DFT results

| Compound | Symmetry | Case | Theory | Remark | Energy relative to the P-3m1 order with 50% unlike pairs [meV/atom] |
|---|---|---|---|---|---|
| InSnCu2 | P-3m1 | P-3m1 order with 75% unlike pairs | BEEF-vdW | doubtful: it includes the strain energy of another functional's geometry | -0.714 |
| ordered In0.5Sc0.5N | P3m1 | - | r²SCAN+rVV10 | - | 3.095 |
| Cu2SnBi | P-6m2 | - | PET-OMat-S (machine-learned potential) | - | -3.328 |